1. Ir2In5 (I4/mmm): r2SCAN formation energy -0.24 eV per atom
2. MgFe2As2 (P21/m): r2SCAN maximum local magnetic moment 2.85 μ_B, μ_0M_s 0.00 T, magnetic energy difference ΔE = E_other − EFM (lowest-energy other order) -105 meV per magnetic atom